DFT results

1. Sr2AlGe2 in C2/m, #12: r2SCAN bulk resistivity times mean free path along the axis where the product is largest 50.1 ×10⁻¹⁶ Ω m²
2. Na2MnUSe4 in P2/m, #10: HSE06 calculated band gap 2.01 eV
3. Sc3PSe2 in Immm, #71: r2SCAN energy width ΔE of the hyperbolic window 0.00 eV, mean ε2 over 800–2500 nm (interband only, no Drude term) 9.0
4. Mg5MnCl12 in C2/m, #12: r2SCAN+U+rVV10 energy above hull (E_hull) 1 meV per atom, density 2.50 g/cm^3